Calculated properties

Q: What does PBEsol+U give for Au$_{2}$Fe$_{2}$O$_{5}$Se$_{2}$Sr$_{3}$ (space group I4/mmm)?
A: The magnetization M is 0.71 μ_B/atom.

Q: What does DFT (LDA) give for beta-InSe (-2% uniaxial strain along [0001])?
A: The volume per atom is 28.1 A^3/atom.